Calculated properties

CeTcPH (space group P4/nmm) was studied in DFT-r2SCAN, where its electric field gradient (EFG) Vzz at hydrogen nuclei equals -0.06 ×10²¹ V/m², its quadrupole asymmetry parameter for hydrogen equals 0.00, its modulus of the hydrogen nuclear quadrupole coupling e²Qq/h equals 0.0043 MHz and its highest H NQR frequency equals 0.0032 MHz.

AgAu4Bi (space group F-43m) was studied in DFT-r2SCAN, where its electric field gradient (EFG) Vzz at silver nuclei equals 0.00 ×10²¹ V/m² and its electric field gradient (EFG) Vzz at bismuth nuclei equals 0.00 ×10²¹ V/m².

BaRhAl2 (space group Cmcm) was studied in DFT-r2SCAN, where its electric field gradient (EFG) Vzz at aluminum nuclei equals 3.61 ×10²¹ V/m², its quadrupole asymmetry parameter for aluminum equals 0.07, its modulus of the aluminum nuclear quadrupole coupling e²Qq/h equals 12.8 MHz and its highest Al NQR frequency equals 3.83 MHz.

Ba2NpHfO6 (space group C2/m) was studied in r²SCAN+U, where its electric field gradient (EFG) Vzz at barium nuclei equals -4.52 ×10²¹ V/m², its quadrupole asymmetry parameter for barium equals 0.57, its modulus of the barium nuclear quadrupole coupling e²Qq/h equals 25.8 MHz, its highest Ba NQR frequency equals 13.6 MHz, its electric field gradient (EFG) Vzz at hafnium nuclei equals -1.74 ×10²¹ V/m² and its quadrupole asymmetry parameter for hafnium equals 0.78.

Within DFT-r2SCAN, chalcopyrite ZnSiAs2 (space group I-42d) is found to have an electric field gradient (EFG) Vzz at arsenic nuclei of -14.2 ×10²¹ V/m², a quadrupole asymmetry parameter for arsenic of 0.80, a modulus of the arsenic nuclear quadrupole coupling e²Qq/h of 107 MHz and a highest As NQR frequency of 58.9 MHz.

Within DFT-r2SCAN, EuCo2Al9 (space group P6/mmm) is found to have an electric field gradient (EFG) Vzz at europium nuclei of -4.68 ×10²¹ V/m², a quadrupole asymmetry parameter for europium of 0.00, a modulus of the europium nuclear quadrupole coupling e²Qq/h of 102 MHz, a highest Eu NQR frequency of 30.7 MHz, an electric field gradient (EFG) Vzz at cobalt nuclei of -2.69 ×10²¹ V/m² and a quadrupole asymmetry parameter for cobalt of 0.00.

Within r²SCAN+rVV10, SrYSe2 (space group R-3m) is found to have an electric field gradient (EFG) Vzz at strontium nuclei of -1.23 ×10²¹ V/m², a quadrupole asymmetry parameter for strontium of 0.00, a modulus of the strontium nuclear quadrupole coupling e²Qq/h of 9.11 MHz, a highest Sr NQR frequency of 1.52 MHz, an electric field gradient (EFG) Vzz at yttrium nuclei of 0.09 ×10²¹ V/m² and a quadrupole asymmetry parameter for yttrium of 0.00.

Y11Rh4Ga9 (space group Cmmm) was studied in DFT-r2SCAN, where its electric field gradient (EFG) Vzz at rhodium nuclei equals 17.2 ×10²¹ V/m² and its quadrupole asymmetry parameter for rhodium equals 0.46.

Hf2Pd9In (space group P4/mmm) was studied in DFT-r2SCAN, where its electric field gradient (EFG) Vzz at indium nuclei equals 1.43 ×10²¹ V/m², its quadrupole asymmetry parameter for indium equals 0.00, its modulus of the indium nuclear quadrupole coupling e²Qq/h equals 26.7 MHz and its highest In NQR frequency equals 4.45 MHz.

Within DFT-r2SCAN, TbNi4B (space group P6/mmm) is found to have an electric field gradient (EFG) Vzz at boron nuclei of -0.55 ×10²¹ V/m², a quadrupole asymmetry parameter for boron of 0.00, a modulus of the boron nuclear quadrupole coupling e²Qq/h of 0.543 MHz and a highest B NQR frequency of 0.271 MHz.

Cs2CoTeO6 (space group C2/m) was studied in r²SCAN+U, where its electric field gradient (EFG) Vzz at cesium nuclei equals 6.09 ×10²¹ V/m², its quadrupole asymmetry parameter for cesium equals 0.14, its modulus of the cesium nuclear quadrupole coupling e²Qq/h equals 0.505 MHz, its highest Cs NQR frequency equals 0.108 MHz, its electric field gradient (EFG) Vzz at cobalt nuclei equals -11.9 ×10²¹ V/m² and its quadrupole asymmetry parameter for cobalt equals 0.94.

Within DFT-r2SCAN, LaNi5In7 (space group Imm2) is found to have an electric field gradient (EFG) Vzz at lanthanum nuclei of 5.22 ×10²¹ V/m², a quadrupole asymmetry parameter for lanthanum of 0.26, a modulus of the lanthanum nuclear quadrupole coupling e²Qq/h of 26.0 MHz and a highest La NQR frequency of 5.54 MHz.